Computed values

| Crystal | Case | Theory | Remark | Result |
|---|---|---|---|---|
| B20 CoSi(001) / about 10 Å of melt-quenched TiN / B20 CoSi(001) junction | the lowest in energy of 3 small samples, listed from the bottom up, close-packed rows parallel | LDA + Landauer transport | the same calculation in r2SCAN missed its lab check on sharp joins of pure metals; a learned potential made the glass; the film is partly ordered; sensitive to the cell, as the crystal has few channels; its magnetic state is unsure | AR 54.8 fΩ m²; average electron reflection coefficient 81.0 %; area-normalised Landauer conductance, G/A 0.01479 ×10¹⁵ S/m² |
| Σ13 (431)[-111] symmetric tilt grain boundary in CsCl-type RuAl | - | r2SCAN + Landauer transport | this method missed its lab check on pure metals' clean boundaries | AR 1.24 fΩ m²; average electron reflection coefficient 62.8 %; area-normalised Landauer conductance, G/A 0.5079 ×10¹⁵ S/m² |
| junction of face-centered cubic iridium (111) with IrAl(110) in the CsCl structure | listed from the bottom up, matched at 15:8 surface cells, strained by up to 1.9%, close-packed rows parallel | PBEsol+SOC + Landauer transport | the same calculation in r2SCAN missed its lab check on sharp joins of pure metals; an idealized interface | AR 4.65 fΩ m²; 1 − T̄ for electrons incident from the lower Ir (T̄ = mean transmission probability) 91.4 %; mean R for electrons entering the interface from the upper IrAl 51.2 %; area-normalised Landauer conductance, G/A 0.1532 ×10¹⁵ S/m² |
| bcc Mo(110) / 1 atomic plane of bcc Ta(110) / bcc Mo(110) junction | listed from the bottom up, strained by up to 3.1%, close-packed rows parallel | PBEsol + Landauer transport | the same calculation in r2SCAN missed its lab check on sharp joins of pure metals; an idealized interface | AR 0.393 fΩ m²; average electron reflection coefficient 31.5 %; area-normalised Landauer conductance, G/A 0.8011 ×10¹⁵ S/m² |
| Σ37 (743)[-111] symmetric tilt grain boundary in CsCl-type NiAl | - | r2SCAN + Landauer transport | this method missed its lab check on pure metals' clean boundaries; a lower structure may exist; may depend on the cell's size | AR 0.432 fΩ m²; average electron reflection coefficient 31.2 %; area-normalised Landauer conductance, G/A 0.7211 ×10¹⁵ S/m² |
| bcc-Mo(110)/B/bcc-Mo(110) with an interfacial B areal density of 12.5 nm⁻² | listed from the bottom up, close-packed rows parallel | r2SCAN + Landauer transport | this method missed its lab check on sharp joins of pure metals; an idealized interface | AR 1.81 fΩ m²; average electron reflection coefficient 67.6 %; area-normalised Landauer conductance, G/A 0.3745 ×10¹⁵ S/m² |
| the Σ11 (113)[1-10] symmetric tilt grain boundary in CsCl-type IrAl | - | LAK + Landauer transport | the same calculation in r2SCAN missed its lab check on pure metals' clean boundaries | AR 11.3 fΩ m²; average electron reflection coefficient 76.1 %; area-normalised Landauer conductance, G/A 0.06754 ×10¹⁵ S/m² |
| Σ73 (830)[001] symmetric tilt grain boundary in fcc Ir | - | PBEsol+SOC + Landauer transport | the same calculation in r2SCAN missed its lab check | AR 0.770 fΩ m²; average electron reflection coefficient 60.0 %; area-normalised Landauer conductance, G/A 0.7791 ×10¹⁵ S/m² |
| the (114)[1-10] symmetric tilt grain boundary in C11b MoSi2 | - | PBEsol + Landauer transport | the same calculation in r2SCAN missed its lab check on pure metals' clean boundaries; sensitive to the cell, as the crystal has few channels | AR 6.14 fΩ m²; average electron reflection coefficient 48.5 %; area-normalised Landauer conductance, G/A 0.07910 ×10¹⁵ S/m² |
| F-decorated interface (8.2 F/nm²) between two Si-terminated fluorite CoSi2(111) crystals | listed from the bottom up, close-packed rows parallel, the two leads aligned | r2SCAN + Landauer transport | this method missed its lab check on sharp joins of pure metals; an idealized interface; a lower structure may exist | AR 5.94 fΩ m²; average electron reflection coefficient 83.1 %; area-normalised Landauer conductance, G/A 0.1399 ×10¹⁵ S/m² |
| the bcc Mo(110) / 2 atomic planes of hcp Ti(0001) / bcc Mo(110) junction | listed from the bottom up, matched at 15:14:15 surface cells, strained by up to 0.9%, close-packed rows parallel | PBEsol + Landauer transport | the same calculation in r2SCAN missed its lab check on sharp joins of pure metals; an idealized interface; a layer is distorted or partly rebuilt | AR 1.35 fΩ m²; average electron reflection coefficient 61.8 %; area-normalised Landauer conductance, G/A 0.4566 ×10¹⁵ S/m² |
| bcc Mo(110) / Ta-terminated CuAl2-type Ta2Si(110) junction | listed from the bottom up, matched at 10:3 surface cells, strained by up to 2%, each crystal's close-packed rows turned from the last one's by 1° | PBEsol + Landauer transport | the same calculation in r2SCAN missed its lab check on sharp joins of pure metals; an idealized interface | AR 2.90 fΩ m²; 1 − T̄ for electrons incident from the lower Mo (T̄ = mean transmission probability) 82.0 %; mean R for electrons entering the interface from the upper Ta2Si 46.4 %; area-normalised Landauer conductance, G/A 0.2217 ×10¹⁵ S/m² |